α-cristobalite SiO₂(101) surface with 4.9 single silanol groups/nm², reaction O-Si(NMe2)3* + H2O → O-Si(NMe2)2(OH)* + HNMe2 (co-reactant's ligand exchange; following O-H* + Si(NMe2)4 → O-Si(NMe2)3* + HNMe2; the grafted Si is bonded to one O of the surface), slab area 1.63 nm² per cell
functional: r2SCAN+rVV10
length of the new Si-O bond in the product: 1.64 Å
length of the new H-O bond in the product: 0.98 Å